First-principles data

At the r²SCAN level, L10 NiPt (P4/mmm, tetragonal) shows a density ρ of 16.06 g/cm3, a cohesive energy (E_coh) of 5.30 eV per atom and a density of states at the Fermi energy of 1.01 per eV per atom.
At the r²SCAN level, MgGeP2 (P41212) shows a density ρ of 2.86 g/cm3 and a cohesive energy (E_coh) of 3.42 eV per atom. Experiment gives MgGeP2 (sphalerite, F-43m) a density of 2.92 g/cm³ (298 K, X-ray).
At the r²SCAN level, Ti2CuH2 (I4/mmm) shows a density ρ of 5.37 g/cm3, a formation energy ΔEcp relative to the most competing phases of 55 meV per atom, a cohesive energy (E_coh) of 3.92 eV per atom and a density of states at the Fermi energy of 0.61 per eV per atom.
According to r²SCAN, MnNiGa2 (I4/mmm, tetragonal) has a density ρ of 8.04 g/cm3, a formation energy ΔEcp relative to the most competing phases of 105 meV per atom, a cohesive energy (E_coh) of 3.63 eV per atom and a density of states at the Fermi energy of 0.53 per eV per atom.
At the r²SCAN level, ordered Cs0.5Na0.5Sn (Pbca, orthorhombic) shows a density ρ of 4.08 g/cm3, a formation energy ΔEcp relative to the most competing phases of 8 meV per atom and a cohesive energy (E_coh) of 2.42 eV per atom.
At the r²SCAN level, Y2Fe2Co15 (R-3m) shows a density ρ of 8.08 g/cm3, a formation energy ΔEcp relative to the most competing phases of 18 meV per atom, a cohesive energy (E_coh) of 4.75 eV per atom and a density of states at the Fermi energy of 0.66 per eV per atom.
At the r2SCAN+rVV10 level, AgNiCl3 (R-3c, rhombohedral) shows a density ρ of 4.69 g/cm3, a formation energy ΔEcp relative to the most competing phases of 56 meV per atom and a cohesive energy (E_coh) of 3.29 eV per atom.
At the GGA-PBE level, BiAsO4 (bismuth arsenate) (P21/m, monoclinic) shows a density ρ of 6.10 g/cm3, a formation energy ΔEcp relative to the most competing phases of -126 meV per atom and a cohesive energy (E_coh) of 4.29 eV per atom. When BiAsO4 (phase not stated) is measured, the density is 7.14 g/cm³.
According to r2SCAN+rVV10, U3MoSb5 (P63/mcm, hexagonal) has a density ρ of 10.43 g/cm3, a cohesive energy (E_coh) of 4.69 eV per atom and a density of states at the Fermi energy of 0.57 per eV per atom.
At the r2SCAN+rVV10 level, Cs2V4O11 (Pmm2, orthorhombic) shows a density ρ of 3.81 g/cm3, a formation energy ΔEcp relative to the most competing phases of 10 meV per atom and a cohesive energy (E_coh) of 5.67 eV per atom.
At the GGA-PBE level, Pd7Ga (P-6m2, hexagonal) shows a density ρ of 11.10 g/cm3, a formation energy ΔEcp relative to the most competing phases of 42 meV per atom, a cohesive energy (E_coh) of 3.79 eV per atom and a density of states at the Fermi energy of 1.63 per eV per atom.
According to r2SCAN+rVV10, Sr2OI2 (Ibam, orthorhombic) has a density ρ of 4.73 g/cm3, a formation energy ΔEcp relative to the most competing phases of -9 meV per atom and a cohesive energy (E_coh) of 4.35 eV per atom.